First-principles data

Calculations on a free-standing (011) film of 12 cation layers cut from polar orthorhombic (Pca21) ZrO2 (polar axis c, bare) with r2SCAN+rVV10 (remark: not checked against measurements; it may have no barrier to the lower form; only metastable) yield an average M–O_2c bond length on the positive polar face of 2.02 Å, a mean Bader charge of 2-coordinate oxygen at the positively polarised face of -1.31 e, an average M–O_3c bond length on the positive polar face of 2.14 Å and a mean Bader charge of 3-coordinate oxygen at the positively polarised face of -1.32 e. Calculations on a free-standing GeO₂(001) thin film (rutile, P42/mnm, 10 cation layers) (2×2 supercell, 4 H₂O adsorbed on each surface per 78 Å² cell) with r2SCAN+rVV10 (remark: not checked against measurements) yield a mean bond distance from surface O to its 2 nearest-neighbor cations of 1.80 Å, an average net atomic charge (Bader) of surface oxygen with 2 cation neighbors of -1.29 e, an avg. M–OH bond length (surface OH, bound to 1 cation) of 1.78 Å, an average q_Bader of surface OH bound to 1 cation of -0.60 e, an avg. M–OH bond length (surface OH, bound to 2 cations) of 1.94 Å and an average q_Bader of surface OH bound to 2 cations of -0.63 e. With r2SCAN+rVV10, we obtain for a free-standing (100) film of 6 cation layers cut from α-PbO2-type (Pbcn) TiO2 (indexed on a 4.5 × 5.5 × 4.9 Å cell, with 1 H2O taken up on each face per 27 Å² cell) (remark: not checked against measurements) a mean bond distance from surface O to its 2 nearest-neighbor cations of 1.83 Å, an average net atomic charge (Bader) of surface oxygen with 2 cation neighbors of -1.05 e, a mean bond distance from surface O to its 3 nearest-neighbor cations of 1.97 Å, an average net atomic charge (Bader) of surface oxygen with 3 cation neighbors of -1.17 e, an avg. M–OH bond length (surface OH, bound to 1 cation) of 1.85 Å and an average q_Bader of surface OH bound to 1 cation of -0.57 e.